Computed values

When EtOH adsorbed on TiN(111), with a full layer of O in the places of the next N (molecular adsorbate, areal density 1.08 nm⁻²) is calculated with r2SCAN+rVV10 (remark: an idealized termination), the shortest adsorbate–surface O–Ti distance is 2.18 angstrom and the largest C-O bond length change, adsorbed minus free molecule is 0.026 angstrom.